First-principles data

At the r2SCAN on rescaled RPBE geometries level, the I interstitial (I_i) in Ni [Fm-3m, No. 225] (FM, alternative low-energy site, kick-out configuration with I on an Ni site and the displaced Ni pushed out, I with 12 Ni neighbours, host Ni off their lattice positions, 0.36 Å from the closest ideal Ni site) (remark: not checked against measurements; the lowest interstitial has a host atom off its site, which may take a high barrier to reach; the small cell strains the interstitial, raising its energy; this functional tends to overestimate metals' moments) shows a relative site energy vs. the RPBE ground-state site (I next to 12 Ni, Ni host atoms moved off lattice sites), ZPE not included of 0.18 eV.
According to PBEsol on rescaled r2SCAN geometries, the Cl interstitial (Cl_i) in Ta2C [P-3m1, No. 164] (a further low-energy position, kick-out configuration with Cl in place of C and host C off its regular sites, Cl neighboring 6 Ta and lying 0.01 Å off the closest ideal C site) (remark: not checked against measurements; the lowest interstitial has a host atom off its site, which may take a high barrier to reach) has a site energy relative to the r2SCAN minimum, Cl surrounded by 6 Ta with displaced host C, ZPE-uncorrected of -0.11 eV.
According to r2SCAN+rVV10 on rescaled r2SCAN geometries, interstitial He in Ta2N [P-31m] (another low site, He next to 4 Ta and 1 N, 1.72 Å from the nearest ideal Ta site) (remark: not checked against measurements) has a ZPE-uncorrected site energy measured from the r2SCAN-preferred helium site (coordination of 3 Ta and 3 N) of 0.10 eV.
At the r2SCAN+rVV10 on rescaled r2SCAN geometries level, the Br interstitial (Br_i) in Ni2Al3 [P-3m1, No. 164] (other low-energy configuration (not the ground-state site), Br next to 6 Al and 1 Ni, Ni host atoms pushed off lattice sites, d = 0.78 Å to nearest ideal Ni site) (remark: not checked against measurements; the lowest interstitial has a host atom off its site, which may take a high barrier to reach) shows a site energy relative to the r2SCAN minimum, Br surrounded by 7 Al with displaced host Ni, ZPE-uncorrected of 0.06 eV.